GeS2Sn (space group P2_1/m, No. 11), (2 0 -1) face; r²SCAN+rVV10; surface energy 0.34 J/m2
SnSi (tin silicide) (space group P6_3mc, No. 186), (11-22) face; DFT (r2SCAN) (remark: may be polar); surface energy 1.05 J/m2